First-principles data

## Li2InGaTe4 in #82, neutral antisite Li on the In sublattice (Li_In), 40 atoms per supercell, pure elements as reference
r²SCAN results
remark: doubtful
formation energy E_f: 1.5 eV

## VGaO2, (11-20) slab, ca. 8 Å thick, in the ordered crystal's own setting, outermost Ga sites occupied by In
LDA+U results
remark: doubtful
calculated band-gap energy: 0.0 eV

## anti-bixbyite Mg3N2, W incorporated on the Mg sublattice (W_Mg), 1/24 substitution
HSE06 results
remark: doubtful
largest local spin magnetic moment μ_spin: 0.861 μ_B

## AlGeTe3, neutral Ge vacancy (V_Ge) in a sheet, calculated in a cell of 40 atoms
r²SCAN+D3(BJ) results
work function: 5.6 eV

## Mo2IrCo in #123, (110) face, 5.7 Å slab
r²SCAN results
density of states within about 0.2 eV of the Fermi energy: 1.122 states/eV per atom

## argutite (GeO2), Li incorporated on the Ge sublattice (Li_Ge), 1/8 substitution
r²SCAN results
total spin moment per cell: 3 μ_B
largest local spin magnetic moment μ_spin: 0.372 μ_B

## ordered In0.75Ga0.25Se in #221
rSCAN results
remark: doubtful: it includes the strain energy of another functional's geometry
formation energy: -0.5 eV atom⁻¹

## MgLa2Y in #119, neutral O interstitial (O_i), calculated in a cell of 36 atoms
r²SCAN results
density of states within about 0.4 eV of the Fermi energy: 1.265 states/eV per atom

## Zn2In2O5 in R3m
PBEsol results
c13: 92.95 GPa
c33: 211.7 GPa
c44: 44.53 GPa
polycrystalline Poisson's ratio ν (Hill average): 0.361
polycrystalline longitudinal sound velocity: 5.735 km s⁻¹
polycrystalline transverse sound velocity: 2.678 km s⁻¹

## Cu2W2O7 in #2
r²SCAN results
formation energy: -1.8 eV atom⁻¹

## Ta2Sn3SSe9 in #156
LDA results
density of states within about 0.4 eV of the Fermi energy: 0.291 states/eV per atom

## anorpiment (As2S3), Zn incorporated on the As sublattice (Zn_As) (site 1 of 4), 1/16 substitution
mTASK results
calculated max. energy gap near EF: 2.746 eV
calculated gap between the highest occupied and lowest unoccupied levels: 0.000 eV
experimental value: undoped As2S3 (phase not stated): band gap = 2.5 eV (single crystal, indirect, optical absorption)